{"formula": "InGaZnO4 in non-crystalline form", "case": "one Ne atom, at one cell's bottleneck, in a ring of 1 Ga, 1 In, 2 Zn and 4 O atoms, centred 1.48 Å from the nearest atom of the undisturbed glass, closest contact Ne to O 2.21 Å", "xc": "r²SCAN+rVV10", "remark": "not checked against measurements; a learned potential made the glass; bonds of the glass change", "permeation activation energy E_P (maximum along the most favorable pathway through the glass, measured from the free gas) [eV]": 2.39, "migration barrier from the lowest-energy site to the highest saddle point on the most favorable path through the glass [eV]": 2.38, "zero-point energy correction to the permeation barrier [eV]": 0.04}